PBEsol run on CrRu2 (P63/mmc) finished: a-axis lattice constant = 4.112 Å, lattice parameter c = 5.237 Å, crystallographic density Dx = 11.01 g/cc, mean NN distance = 2.456 Å, smallest interatomic separation = 2.374 Å
PET-OMat-S (machine-learned potential) run on ScRuGa5 (P4/mmm), Hf_{Sc}, 1/4 substitution finished: substitution energy E_sub = 0.53 eV
PET-OMAD-S (machine-learned potential) run on Ba4Zn2In (R-3m), (0001)-oriented surface, t_film = 9.3 Å finished: specific surface energy = 0.17 J/m2
PBEsol run on KReCl5F (I4mm) finished: atomic volume = 36.0 Å3/atom
WC run on Ti3InN (C2/m), (100)-oriented surface, t_film = 8.9 Å finished: work function φ = 3.64 eV
HSE06 run on TiNb2Ge6 (C222), (001)-oriented surface, t_film = 13.5 Å finished: work function φ = 4.20 eV
PBEsol run on WFeIr2 (I4/mmm) finished: a-axis lattice constant = 3.827 Å, lattice parameter c = 7.497 Å, crystallographic density Dx = 18.88 g/cc, mean NN distance = 2.679 Å, smallest interatomic separation = 2.679 Å
LDA run on γ-brass Ag9In4, neutral Ag_{i}, supercell of 52 atoms (remark: doubtful) finished: DOS within ~0.4 eV of EF = 0.259 states/eV per atom
HSE06 run on HfS2Br2, Te_{S} (site 2 of 2) in a sheet, 1/12 substitution finished: substitution energy E_sub = 0.88 eV
r2SCAN+D3(BJ)-ATM+SOC run on Au3Cu (Pm-3m), Cd_{Au}, 1/24 substitution (remark: doubtful: it includes the strain energy of another functional's geometry) finished: substitution energy E_sub = -0.27 eV
HSE06 run on Ga6P3As2Sb (Pmm2), neutral V_{Ga} (site 1 of 6), supercell of 24 atoms (remark: doubtful) finished: net μ_spin per cell = 0.500 μB, maximum site-projected spin moment = 0.063 μB
MS-PBEl run on GaAl2N2As (P1), neutral V_{Al} (next to 1 N), supercell of 24 atoms finished: DOS within ~0.4 eV of EF = 0.169 states/eV per atom
HSE06 run on LiBa3Ru2O9 (P-3m1), neutral V_{Ba} (site 1 of 2), supercell size: 30 atoms, reference: pure elements (remark: doubtful: it includes the strain energy of another functional's geometry) finished: formation energy = 7.91 eV
HSE06 run on Mg2AuGaSe4 (I-42m) finished: a-axis lattice constant = 5.956 Å, lattice parameter c = 11.44 Å, crystallographic density Dx = 5.167 g/cc, mean NN distance = 2.483 Å, smallest interatomic separation = 2.418 Å
r²SCAN run on CsAcS2 (R-3m), P substituting for S, 1 in 14 (remark: doubtful) finished: maximum site-projected spin moment = 0.663 μB
MACE-MPA-0 (machine-learned potential) run on TaNi (P4/nmm) finished: modulus of rigidity (Hill average) = 66.22 GPa, isotropic Young's modulus in the Voigt–Reuss–Hill (VRH) scheme = 175.0 GPa, elastic tensor component C11 = 204.5 GPa, elastic tensor component C12 = 140.1 GPa, elastic tensor component C13 = 129.4 GPa, elastic tensor component C33 = 274.6 GPa
r²SCAN run on LaAuS2 (Pbcm), As substituting for S (5-fold site), 1 in 16 finished: a-axis lattice constant = 6.283 Å, length of lattice vector b = 7.466 Å, lattice parameter c = 7.934 Å, avg. dopant–NN distance = 2.615 Å, atomic volume change ΔΩ/Ω0 = 0.894 %
r2SCAN+rVV10 run on ScV4Al8 (I4/mmm) finished: DOS within ~0.4 eV of EF = 0.606 states/eV per atom
MACE-MPA-0+D3(BJ) (machine-learned potential) run on tetragonal AgTaO3 finished: formation enthalpy = -2.16 eV per atom
SevenNet-0 (machine-learned potential) run on CoNiSnSb (Pmma) finished: modulus of rigidity (Hill average) = 36.23 GPa, isotropic Young's modulus in the Voigt–Reuss–Hill (VRH) scheme = 99.00 GPa, maximum zone-centre phonon frequency ω_max of the modelled cell = 209.6 cm^-1, Poisson's ratio (Voigt–Reuss–Hill average) = 0.366, polycrystalline longitudinal sound velocity = 4.468 km/s, polycrystalline shear wave velocity = 2.053 km/s
SevenNet-0 (machine-learned potential) run on CuGeAsS (R3m), (11-20)-oriented surface, t_film = 9.6 Å finished: specific surface energy = 0.36 J/m2
r²SCAN run on Bi7SbP6Se2 (Cm) finished: DOS within ~0.4 eV of EF = 0.340 states/eV per atom, enthalpy of mixing ΔH_mix from the Pm end members Bi4P3Se and Sb4P3Se = 1.511 meV atom⁻¹
HSE06 run on MoP (P3m1), As_{Mo}, 1/18 substitution finished: DOS within ~0.4 eV of EF = 0.308 states/eV per atom
HSE06 run on Cs2Sb2Al2O7 (P-3m1), (10-10)-oriented surface, t_film = 9.9 Å finished: computed band gap = 2.08 eV
MS-PBEl run on RuCu3Al6 (P3m1), neutral V_{Cu} (site 3 of 3), supercell size: 30 atoms, reference: pure elements (remark: doubtful: it includes the strain energy of another functional's geometry) finished: formation energy = 1.48 eV
r²SCAN run on Y2InP (R-3m), (11-20)-oriented surface, t_film = 7.7 Å finished: specific surface energy = 1.19 J/m2
r²SCAN run on Mg2HfO4 (C2/m), (100)-oriented surface, t_film = 21.1 Å finished: ionization potential (IP) = 6.58 eV
HSE06 run on Sr2CaInN (P4/mmm), Ba_{Sr}, 1/12 substitution finished: substitution energy E_sub = 0.32 eV
HSE06 run on NiAg4Al5 (Pm), Si_{Al} (site 1 of 5), 1/20 substitution finished: substitution energy E_sub = 1.09 eV
r2SCAN+rVV10 run on Rb2PdF3Br (Amm2), (110) surface, 3.6 Å film (remark: doubtful: the cells may differ in a second way, such as a distortion that only some of them made, so their differences needn't come from the stated change) finished: ionization potential (IP) = 5.31 eV
MS0 run on Ni3GaTe2, two-dimensional (2D) nanosheet finished: work function φ = 4.34 eV
HSEsol run on Hg5S2Te3 (I-4m2) finished: computed band gap = 0.00 eV